Calculated properties

With HSE06, we obtain for FeAl2 (Fmmm) a calculated E$_g$ of 0.00 eV.
With HSE06, we obtain for CuLi$_4$KO$_2$Se (No. 123) a calculated E$_g$ of 2.77 eV.
Calculations on Sn2OFBr (Cmme) with HSE06 yield a calculated E$_g$ of 2.41 eV.
With HSE06, we obtain for Sr2RuCuSi2 (P-4m2) a calculated E$_g$ of 0.00 eV.
Calculations on IrFeLaSi$_2$ (No. 119) with SCAN yield a calculated E$_g$ of 0.00 eV.
With HISS, we obtain for Ga$_2$In$_2$S$_3$Se (No. 8) (+2% biaxial strain parallel to (100)) a calculated E$_g$ of 1.79 eV.
Calculations on Ti2Sn (P63/mmc) (-1.5% biaxial strain in the (0001) plane) with LDA yield a calculated E$_g$ of 0.00 eV.
With LDA, we obtain for MgPb$_3$Se$_4$ (No. 123) a calculated E$_g$ of 0.19 eV.
With GGA-PBEsol, we obtain for GaPtZrLi (No. 216) ((001)-plane biaxial strain: +4.5%, cell clamped out of plane) a calculated E$_g$ of 1.18 eV.
Calculations on CsK4H5 (C2/m) (-1% biaxial strain in the (001) plane) with sX-LDA yield a calculated E$_g$ of 3.19 eV.
Calculations on β-strontium cyanamide (No. 166) with r2SCAN0 yield a calculated E$_g$ of 5.24 eV.
Calculations on BiMgRbCl$_6$ (No. 149) with TASK yield a calculated E$_g$ of 5.29 eV.